Computed values

Compound	Space group	Functional	Formation enthalpy [eV/atom]
HfWO4	I-4m2, No. 119	PBE	-2.6
Ta3V8W	R3m, No. 160	PET-OMat-S (machine-learned potential)	-0.1